Simulation summary

MnRu2Bi (Fm-3m)
functional: GGA-PBEsol
bulk modulus: 197 GPa

Nb2Mo4IrGa (Pm)
functional: GGA-PBEsol
bulk modulus: 248 GPa

trigonal ordered Ba0.5Ca0.5HgAl (P-3m1)
functional: HSE06
bulk modulus: 44 GPa

orthorhombic WRh (Pmma)
functional: GGA-PBEsol
bulk modulus: 321 GPa

monoclinic SnPb3Ge8 (Cm)
functional: GGA-PBEsol
bulk modulus: 49 GPa

rhombohedral ordered Mg0.2Cd0.6Hg0.2Se (R3m)
functional: PET-OMat-S+D3(BJ) (machine-learned potential)
bulk modulus: 49 GPa

orthorhombic CaGa2Se4 (Cccm)
functional: GGA-PBEsol
bulk modulus: 37 GPa

orthorhombic NbTa2W3 (Cmm2)
functional: GGA-PBEsol
bulk modulus: 252 GPa

monoclinic BaScTe3 (C2/m)
functional: r²SCAN
remark: doubtful: it relaxed to a cell whose proportions differ from the given one's by over 8%
bulk modulus: 24 GPa

orthorhombic PtAlO4 (Cmmm)
functional: GGA-PBEsol
bulk modulus: 230 GPa

monoclinic Ca6SeTe2S3 (C2)
functional: PET-OMAD-S (machine-learned potential)
bulk modulus: 49 GPa

monoclinic Mo3Ag (P2/m)
functional: GGA-PBEsol
bulk modulus: 212 GPa

orthorhombic Sc2Se3 (Immm)
functional: r²SCAN
bulk modulus: 52 GPa

trigonal CaMg2Sb2 (P-3m1), pressurized to 8 GPa
functional: GGA-PBEsol
bulk modulus: 73 GPa

K4GaI5 (I4)
functional: MACE-MPA-0 (machine-learned potential)
bulk modulus: 11 GPa

tetragonal LaPtSn2Si (I4mm)
functional: GGA-PBEsol
bulk modulus: 95 GPa

CdHg3Se3Te (Cm)
functional: PET-OMAD-S (machine-learned potential)
bulk modulus: 46 GPa

FrScS2 (P63/mmc)
functional: HSE06
bulk modulus: 49 GPa

rhombohedral Cs2K2ZnP2 (R-3m)
functional: SOGGA
bulk modulus: 15 GPa

tetragonal BaSr2MgAg2 (I4mm)
functional: GGA-PBEsol
bulk modulus: 26 GPa

trigonal BaNiBiO6 (P312)
functional: GGA-PBEsol
bulk modulus: 87 GPa

monoclinic Sc4SiSeS2 (P2/m)
functional: GGA-PBEsol
bulk modulus: 94 GPa

trigonal Ba2Rh (P-3m1)
functional: GGA-PBEsol
bulk modulus: 12 GPa

orthorhombic Ti2W2CN (Imm2)
functional: MACE-MPA-0 (machine-learned potential)
remark: doubtful: it relaxed to a cell whose proportions differ from the given one's by over 8%
bulk modulus: 230 GPa